According to r2SCAN, S on an Al site at the Σ7 (321)[-111] symmetric tilt grain boundary of CsCl-structured NiAl (substituting on the most open Al site, one solute atom per 0.92 nm²) (remark: not checked against measurements) has a segregation energy from a substitutional site in bulk NiAl (negative if bound) of -0.93 eV.